DFT results

[r2SCAN-L] HfCuPb (P6_3/mmc) (remark: doubtful): electronic density of states near the Fermi level (within about 0.2 eV) = 0.365 states/eV per atom
[DFT-r2SCAN] Y3AgO (P4/mbm): electronic density of states near the Fermi level (within about 0.2 eV) = 0.657 states/eV per atom
[DFT-PBEsol] Ag2PtCu4Al3 (P3m1): electronic density of states near the Fermi level (within about 0.2 eV) = 0.352 states/eV per atom
[vdW-DF-cx] AgCu (R-3m), +1.5% [0001] uniaxial strain: electronic density of states near the Fermi level (within about 0.2 eV) = 0.284 states/eV per atom, ⟨vF⟩ = 12.29 10⁵ m/s, total energy per atom referenced to zero strain = 1.771 meV per atom, σ_uniaxial (tensile > 0) = 2.666 GPa
[DFT-r2SCAN] Zr2N2Te (P-3m1), -0.75% uniaxial strain along [11-20]: electronic density of states near the Fermi level (within about 0.2 eV) = 0.110 states/eV per atom, total energy per atom referenced to zero strain = 0.562 meV per atom, σ_uniaxial (tensile > 0) = -1.340 GPa
[r2SCAN+SOC] FeAg3 (Pm-3m) (remark: not the ground state; doubtful: the run may have ended in a false, metastable or unconverged electronic or spin state): electronic density of states near the Fermi level (within about 0.2 eV) = 1.441 states/eV per atom, maximum local spin moment = 3.344 μ_B, magnitude of the largest atomic orbital magnetic moment = 0.154 μ_B
[r2SCAN+SOC] Ta3Ru3GeSi2 (P-62m): electronic density of states near the Fermi level (within about 0.2 eV) = 0.577 states/eV per atom
[SCAN+rVV10] MoNi4 (I4/m), +0.75% [110] uniaxial strain: electronic density of states near the Fermi level (within about 0.2 eV) = 0.965 states/eV per atom